With r2SCAN+SOC, we obtain for Hf substituting for Ca in CaSi2 (space group I41/amd) (1 in 10) a density of states within about 0.4 eV of the Fermi level of 0.264 states/eV per atom.
With r2SCAN+SOC, we obtain for PdF3 (space group P321) a density of states within about 0.4 eV of the Fermi level of 0.346 states/eV per atom.
Calculations on an yttrium dopant on a ruthenium site in tetragonal SrRuO₃ (space group I4/mcm) (1 out of 8) with GGA-PBEsol (remark: doubtful) yield a density of states within about 0.4 eV of the Fermi level of 0.498 states/eV per atom, a spin polarisation near the Fermi level of -7.57 %, a net spin moment of the cell of 9.971 μB and a largest spin moment on one atom of 1.277 μB.
With HSE12s, we obtain for Zn substituting for Ge in Y5Ge3 (space group P63/mcm) (1 in 12) a density of states within about 0.4 eV of the Fermi level of 0.488 states/eV per atom.
With GGA-PBEsol, we obtain for CuAu3In5Sn3 (space group Cm) a density of states within about 0.4 eV of the Fermi level of 0.337 states/eV per atom and an energy of mixing from Au4In5Sn3 and Cu4In5Sn3 in the I-42m structure of 4.447 meV/atom.
With r2SCAN meta-GGA, we obtain for Sc₃Ru₄In (space group C2/m) a density of states within about 0.4 eV of the Fermi level of 0.813 states/eV per atom.
With r2SCAN meta-GGA, we obtain for a tantalum dopant on a zirconium site (site 2 of 3) in Hf₅Zr₃C₈ (space group P3m1) (1 out of 9) (remark: doubtful) a density of states within about 0.4 eV of the Fermi level of 0.227 states/eV per atom.
Calculations on a silver dopant on a palladium site (site 4 of 4) in Y₃Pd₈Au (space group Cm) (1 out of 24) with r2SCAN+D3(BJ)+SOC (remark: doubtful: the cells may differ in a second way, such as a distortion that only some of them made, so their differences needn't come from the stated change) yield a density of states within about 0.4 eV of the Fermi level of 0.417 states/eV per atom.
With optPBE-vdW, we obtain for neutral nickel on the platinum site (next to 7 Ni and 5 Pt) in Pt₇Ni₅ (space group P2/m) (cell size N_atoms = 24) a density of states within about 0.4 eV of the Fermi level of 1.534 states/eV per atom, a spin polarisation near the Fermi level of -38.29 %, a net spin moment of the cell of 11 μB and a largest spin moment on one atom of 0.756 μB.
With r2SCAN+SOC, we obtain for a boron dopant on a nitrogen site (next to 3 Hf and 3 Zr) in HfZrNbN₂ (space group R3m) (with 7.14% boron) a density of states within about 0.4 eV of the Fermi level of 0.334 states/eV per atom.
With HISS, we obtain for purple gold (AuAl₂) (remark: doubtful) a density of states within about 0.4 eV of the Fermi level of 0.292 states/eV per atom.
With HSE06 hybrid DFT, we obtain for BaAg₄As₂ (space group P4₂/mnm) a density of states within about 0.4 eV of the Fermi level of 0.145 states/eV per atom.
Calculations on an aluminum dopant on a cobalt site (site 3 of 4) in FeCo₇ (space group P-6m2) (with 14.3% aluminum) with r2SCAN meta-GGA yield a density of states within about 0.4 eV of the Fermi level of 0.728 states/eV per atom, a spin polarisation near the Fermi level of -60.58 %, a net spin moment of the cell of 13.2 μB and a largest spin moment on one atom of 2.866 μB.
With v2-sregTM, we obtain for Fe₄Pt₃Ni₇ (space group P4/mmm) a density of states within about 0.4 eV of the Fermi level of 0.947 states/eV per atom, a spin polarisation near the Fermi level of -52.29 % and a largest spin moment on one atom of 2.770 μB.
Calculations on Nb₅C₂ (space group C2/c) with TASK yield a density of states within about 0.4 eV of the Fermi level of 0.542 states/eV per atom.
Calculations on a zinc dopant on a silver site in LaAg₂Al₂ (space group I4/mmm) (1 out of 10) with r2SCAN+SOC yield a density of states within about 0.4 eV of the Fermi level of 0.540 states/eV per atom.
With DFT-LDA, we obtain for Ca₃Cu₄Ga₄ (space group I-43m) a density of states within about 0.4 eV of the Fermi level of 0.457 states/eV per atom.
Calculations on Mg₂Pt₅Sb (space group Pbam) with r2SCAN+SOC yield a density of states within about 0.4 eV of the Fermi level of 0.354 states/eV per atom.
With HSE06 hybrid DFT, we obtain for neutral gold on the zinc site in La₈AuZn₂ (space group P-1) (cell size N_atoms = 33) a density of states within about 0.4 eV of the Fermi level of 0.862 states/eV per atom.
Calculations on an arsenic dopant on a germanium site in CaAl₃Ge (space group P1) (with 20% arsenic) with DFT-LDA yield a density of states within about 0.4 eV of the Fermi level of 0.421 states/eV per atom.
Calculations on neutral carbon on the nitrogen site (site 1 of 5) in Ti₅NbCN₅ (space group P3m1) (cell size N_atoms = 48) with DFT-LDA (remark: doubtful: the k-mesh, or the interpolation on it, may be too coarse) yield a density of states within about 0.4 eV of the Fermi level of 0.373 states/eV per atom.
Calculations on neutral ruthenium on the rhodium site in RuRh₂Ga₃ (space group P4/mmm) (cell size N_atoms = 24) with HSE12s yield a density of states within about 0.4 eV of the Fermi level of 0.210 states/eV per atom.
Calculations on a neutral Sc-on-Si antisite (next to 6 Sc and 3 Zr) in ScZrSi (space group P-62m) (27-atom cell) with r2SCAN+SOC yield a density of states within about 0.4 eV of the Fermi level of 0.907 states/eV per atom.
With HSE06 hybrid DFT, we obtain for a manganese dopant on a niobium site (site 3 of 3) in TaNb₅Mo₆ (space group C2/m) (1 out of 10) a density of states within about 0.4 eV of the Fermi level of 0.528 states/eV per atom.
With r2SCAN+SOC, we obtain for Nb₄AlC₃ (space group P6₃/mmc) a density of states within about 0.4 eV of the Fermi level of 0.307 states/eV per atom.
With GGA-PBEsol, we obtain for MoRh₈ (space group I4/mmm) a density of states within about 0.4 eV of the Fermi level of 1.014 states/eV per atom.
Calculations on the neutral zirconium self-interstitial in K₃ZrNb₂O₉ (space group P-3m1) (cell size N_atoms = 30) with HISS yield a density of states within about 0.4 eV of the Fermi level of 0.165 states/eV per atom.
Calculations on a cadmium dopant on a hafnium site (4-fold site) in Hf₃Si₂ (space group P4/mbm) (with 8.33% cadmium) with r2SCAN meta-GGA yield a density of states within about 0.4 eV of the Fermi level of 0.479 states/eV per atom.
Calculations on a neutral vacant vanadium site (site 2 of 2) in V₄AuCuC₂ (space group P-6m2) (cell size N_atoms = 32) with HISS yield a density of states within about 0.4 eV of the Fermi level of 0.459 states/eV per atom.
Calculations on a neutral vacant aluminum site in YAlGe (space group I4/mmm) (cell size N_atoms = 30) with optB88-vdW yield a density of states within about 0.4 eV of the Fermi level of 0.378 states/eV per atom.
Calculations on a neutral vacant silicon site (6-fold site) in Sc₂Cu₂Si₃ (space group P2₁/m) (cell size N_atoms = 28) with HSE06 hybrid DFT yield a density of states within about 0.4 eV of the Fermi level of 0.259 states/eV per atom.
Calculations on Cr₃HfTi₂N₆ (space group P3m1) with HSE06 hybrid DFT yield a density of states within about 0.4 eV of the Fermi level of 0.207 states/eV per atom, a spin polarisation near the Fermi level of -10.16 % and a largest spin moment on one atom of 2.602 μB.